Calculated properties

formula	case	theory	remark	mean ICOHP of the intact back bonds to Nb before the modification (lifted surface Nb bonded to 5 I of the added atoms) [eV]	mean ICOHP of the intact back bonds to Nb after the modification (lifted surface Nb bonded to 5 I of the added atoms) [eV]
initially unpassivated niobium (110) surface with iodine adsorbed to an areal density of 13.0 atoms/nm²	0.92 nm² slab cell	r2SCAN+rVV10	a rebuilt layer, which a real surface needn't reach; from a provisional projection	-2.18	-1.39